We ran HSE06 on gold substituting for copper (AuCu) in Ti3Co2Cu3 (P-62m, no. 189) (1 in 9) and found that its density of states within about 0.4 eV of the Fermi level is 0.367 states/eV per atom.
When antimony substituting for selenium (SbSe) (site 9 of 9) in Ta4MoSSe9 (Cm, no. 8) (1 in 27) is calculated with OFR2, the density of states within about 0.4 eV of the Fermi level is 0.652 states/eV per atom.
When a neutral phosphorus vacancy (VP) in YbRu2P2 (I4/mmm, no. 139) (25-atom cell) is calculated with PBEsol (remark: doubtful: the average over energy may be far from the value at the Fermi level itself, and can even change the other way), the density of states within about 0.4 eV of the Fermi level is 2.578 states/eV per atom.
When hafnium substituting for tungsten (HfW) (site 2 of 2) in Ti3Nb2W2N7 (P3m1, no. 156) (25% Hf) is calculated with vdW-DF3-opt2, the density of states within about 0.4 eV of the Fermi level is 0.446 states/eV per atom.
When Ga substituting for Si in La2RhSi3 (P6/mmm) (1 in 12) is calculated with N12, the density of states within about 0.4 eV of the Fermi level is 0.472 states/eV per atom.
When neutral nickel on the magnesium site (NiMg) in MgNiSi (P4/nmm, no. 129) (48-atom cell) is calculated with HSE12s, the density of states within about 0.4 eV of the Fermi level is 0.385 states/eV per atom.
When cadmium substituting for silver (CdAg) (site 2 of 2) in Ag2La4HgSn (Pmmm, no. 47) (25% Cd) is calculated with HISS, the density of states within about 0.4 eV of the Fermi level is 0.752 states/eV per atom.
When a neutral niobium vacancy (VNb) in ordered Ta0.5Nb0.5Ru2Rh (Pmm2, no. 25) (32-atom cell) is calculated with MS-B86bl, the density of states within about 0.4 eV of the Fermi level is 1.025 states/eV per atom.
We ran PBEsol on aluminium diboride (P6/mmm, no. 191) and found that its density of states within about 0.4 eV of the Fermi level is 0.126 states/eV per atom.
When a neutral gold vacancy (VAu) (site 1 of 3) in PdAu3 (Pmm2, no. 25) (32-atom cell) is calculated with LDA, the density of states within about 0.4 eV of the Fermi level is 0.397 states/eV per atom.
We ran GFN1-xTB (tight binding) on a neutral germanium vacancy (VGe) (next to 1 C) in Ge2Si2C (Cm, no. 8) (50-atom cell) and found that its density of states within about 0.4 eV of the Fermi level is 0.273 states/eV per atom.
When Cu8P (I4/mmm) is calculated with LDA, the density of states within about 0.4 eV of the Fermi level is 0.320 states/eV per atom.